First-principles data

formula; system; theory; remark; result
monoclinic (P21/c) Hf0.5Zr0.5O2 with Sc on 6.25% of the cation sites and compensating vacancies on 1.56% of the O sites; clamped to the polar phase's (111) plane at +2% biaxial strain, in its own lowest orientation, one quasi-random Hf15Zr15Sc2O63 cell; DFT-PBEsol; not checked against measurements; relative energy with respect to the ferroelectric Pca2_1 film -16.1 meV per formula unit
a-Si₃N₄ with an areal density of 4.3 per nm² for NH₂ and 4.3 per nm² for NH; "reaction N-H* + Hf(MeCp)2Me2 → N-Hf(MeCp)2Me* + CH4 (Hf(MeCp)2Me2 = dimethylbis(methylcyclopentadienyl)hafnium) at a full inhibitor layer of acetic acid (bound by AcOH + NH2* → C2H3O2* + NH3; 4.3 per nm²), less one molecule per cell,, cell footprint 1.16 nm², gas pressure set to 10 Pa"; transition-state theory on HSE06-D3(BJ)//r2SCAN+rVV10; "not checked against measurements; crowded by its periodic images; its edge-sharing tetrahedra may be unusually reactive; one patch of a glass that a learned potential made; the slab has a lower form; with estimated vibrations"; "log10 of net reaction events per site per second at 150 °C, disregarding competing reactions -14.4; log10 of net reaction events per site per second at 250 °C, disregarding competing reactions -12.1; log10 of net reaction events per site per second at 350 °C, disregarding competing reactions -10.6"
reaction WF₄Cl₂(g) → WF₃Cl₂(g) + F(g); -; r2SCAN-D4//ωB97X-D3(BJ); not checked against measurements; dissociation energy at 0 K 4.76 eV
isolated neutral Fe–Cu atom pair; collision: head-on, energy: CM frame, electronic state: lowest found; scalar-relativistic ωB97M-V; not checked against measurements; "apsis of the collision at 1 eV 1.793 Å; apsis of the collision at 3 eV 1.660 Å; apsis of the collision at 10 eV 1.437 Å; apsis of the collision at 30 eV 1.203 Å; apsis of the collision at 100 eV 0.949 Å; apsis of the collision at 300 eV 0.728 Å"